Calculated properties

Formula  Method  Gain of a non-collinear order over the lowest collinear one [meV per magnetic atom]  Gain of a non-collinear order with the crystal held [meV per magnetic atom]  Gain of a non-coplanar order over the lowest flat or collinear one [meV per magnetic atom]  Gain of the lowest order found, collinear or not, over the try's own [meV per magnetic atom]  Net moment per magnetic atom with spins free to turn [μB]  Magnetisation with spins free to turn [T]
CsCl-type MnRh  r2SCAN  0.0  0.0  0.0  0.0  0.00  0.00